[DFT (r2SCAN)] In5BP4Sb2 in Cm, monoclinic: ΔE_f = -0.10 eV per atom
[DFT (PBEsol)] MoPd3Si5 in P3m1, trigonal: ΔE_f = -0.17 eV per atom
[OFR2] FeCo6Pd in Pmm2, orthorhombic (remark: doubtful: it includes the strain energy of another functional's geometry): ΔE_f = 0.06 eV per atom
[DFT-LDA] Fe3As in Pm-3n, cubic (remark: doubtful: it includes the strain energy of another functional's geometry): ΔE_f = -0.06 eV per atom
[DFT (r2SCAN)] Pb5S2Se2Te in C2/m, monoclinic: ΔE_f = -0.63 eV per atom
[SevenNet-l3i5 (machine-learned potential)] TaNbZn6 in P4/mmm: ΔE_f = -0.12 eV per atom
[DFT (r2SCAN)] Sr3CdO4 in Pm-3m: ΔE_f = -2.54 eV per atom
[hybrid DFT (HSE06)] Cu2HgSiSeTe3 in Cm, Cm order with 50% unlike pairs (remark: doubtful: it includes the strain energy of another functional's geometry): ΔE_f = -0.18 eV per atom
[BEEF-vdW] Re3ZrS4Te4 in R3m (remark: doubtful: it includes the strain energy of another functional's geometry): ΔE_f = -0.51 eV per atom
[DFT (PBEsol)] Ta2W3Al2 in R-3m, rhombohedral: ΔE_f = 0.01 eV per atom
[DFT (r2SCAN)] RuAlO3 in R-3, rhombohedral (remark: doubtful: it includes the strain energy of another functional's geometry): ΔE_f = -2.09 eV per atom
[RPA@r2SCAN] LaHf in Pm-3m, cubic: ΔE_f = 0.39 eV per atom
[mBEEF] Ti8Co3Cu5 in P4mm, tetragonal (remark: doubtful: it includes the strain energy of another functional's geometry): ΔE_f = -0.17 eV per atom
[vdW-DF-C09] Na2ZnSiTe4 in I-4, tetragonal (remark: doubtful: it relaxed to a cell whose proportions differ from the given one's by over 8%): ΔE_f = -0.44 eV per atom
[optPBE-vdW] Fe2Co7 in P-62m (remark: doubtful: it includes the strain energy of another functional's geometry): ΔE_f = 0.06 eV per atom
[DFT (PBEsol)] YIrInGa4 in P4/mmm, tetragonal: ΔE_f = -0.56 eV per atom
[hybrid DFT (HSE06)] Pb3Sn2HgS6 in C2/m, monoclinic: ΔE_f = -0.40 eV per atom
[SOGGA] Sn4Ge7C5 in Pm, monoclinic (remark: doubtful: it includes the strain energy of another functional's geometry): ΔE_f = 0.51 eV per atom
[DFT (PBEsol)] TaHf2Se6 in C2/m, monoclinic (remark: doubtful: it includes the strain energy of another functional's geometry): ΔE_f = -1.14 eV per atom
[MS-PBEl] TaCr3Al2C2 in P3m1: ΔE_f = -0.11 eV per atom
[hybrid DFT (HSE06)] BeCu2PbTe4 in P1, triclinic (remark: doubtful: it includes the strain energy of another functional's geometry): ΔE_f = -0.23 eV per atom
[PET-MAD-S 1.6+D3(BJ) (machine-learned potential)] SrCuSF in P4/nmm, tetragonal: ΔE_f = -2.38 eV per atom
[DFT (r2SCAN)] Ba2CoB2O6 in R-3m, rhombohedral: ΔE_f = -2.64 eV per atom
[rVV10] Sn2GeCdSe4 in Pm: ΔE_f = -0.41 eV per atom